Computed values

ZrMnPt2 intermetallic (space group I4/mmm), silver dopant on a platinum site (Ag_Pt), 1 in every 16 substituted | DFT-r2SCAN | substitutional energy 2.0 eV
Cd1 Se1 Te1 Zn1 (space group Pmn2_1), indium dopant on a zinc site (In_Zn), 1 in every 8 substituted | DFT-PBEsol | substitutional energy 1.0 eV
Cu1 In1 Si1 Te4 (space group I-4), manganese dopant on a copper site (Mn_Cu), 1 in every 5 substituted | DFT (LDA) (remark: doubtful: it includes the strain energy of another functional's geometry) | substitutional energy 1.2 eV
lanthanum platinum zinc boride La3Pt9ZnB2 (space group P-3m1), carbon dopant on a boron site (C_B), 1 in every 4 substituted | DFT-r2SCAN | substitutional energy 2.1 eV
SrAg2GaSn intermetallic (space group I4mm), copper dopant on a silver site (Cu_Ag), 1 in every 10 substituted | DFT-r2SCAN | substitutional energy 0.1 eV
In2AlAs2Sb (space group I-4m2), S substituting for As, 1 in 10 | PET-MAD-S 1.6 (machine-learned potential) | substitutional energy -0.3 eV
rhodium germanide Rh5Ge7 (space group I4mm), lead dopant on a germanium site (Pb_Ge) (site 1 of 3), 1 in every 21 substituted | DFT-HSE06 | substitutional energy 0.9 eV
barium lanthanum telluride BaLaTe2 (space group R-3m), phosphorus dopant on a tellurium site (P_Te), 1 in every 14 substituted | DFT-HSE06 | substitutional energy 0.4 eV